Calculated properties

Crystal & Space group & Case & Theory & Result \\
\hline
rhodium boride (Rh5B4) & P6_3/mmc & (10-10) surface plane, terminated by half a layer of Rh over Rh3B4 & r²SCAN & Δz of surface Rh (positive away from the slab center) -0.08 Å \\
Li2GeO3 (lithium metagermanate) & Cmc2_1 & (100) surface plane, terminated by Li over O & r²SCAN & direction-averaged surface stress (tensile positive) 0.2 N/m \\
Ta3SBr7 & Cm & Te on Br's site, site 2a at 0.44 0 0.27, in the growth that favours it most & r2SCAN+rVV10 with HSE06 band edges & defect formation energy with E_F halfway between the VBM and CBM 0.56 eV \\
(201)-oriented cubic lanthanum oxide surface & - & terminated by La over La and 2 O & r²SCAN & energy of occupied surface states above the valence band maximum 0.38 eV; offset of the empty surface band minimum below the bulk CBM 1.05 eV; direction-averaged surface stress (tensile positive) -0.6 N/m \\
příbramite (copper antimony diselenide) & Pnma & Se_i, in the growth regime where the defect forms most readily & r2SCAN+rVV10 with HSE06 band edges & defect formation energy at the valence band maximum (q = +2) 1.59 eV; defect formation energy at the valence band maximum (q = +1) 1.36 eV; defect formation energy at the valence band maximum (q = 0) 1.75 eV; defect formation energy at the valence band maximum (q = -1) 3.32 eV; defect formation energy at the valence band maximum (q = -2) 3.66 eV \\
MnCo3Ga2 intermetallic & Cmmm & (110) surface plane, terminated by half a layer of Co over Ga, Co and Mn & r²SCAN & direction-averaged surface stress (tensile positive) 1.4 N/m \\
strontium iridium oxide (Sr3IrO6) & P2_1/c & (10-1) surface plane, terminated by O over O & r²SCAN & calculated surface electronic gap 0.22 eV \\
beta-SrCN2 & R-3m & interstitial N, in the growth that favours it most & r2SCAN with HSE06 band edges & defect formation energy with E_F halfway between the VBM and CBM 4.55 eV \\